DFT results

At the r²SCAN+rVV10 level, Rb2AgI3 (Pnma) shows a nearest neighbours (Ag–I) of 2.84 Å and a nearest neighbours (Rb–I) of 3.59 Å.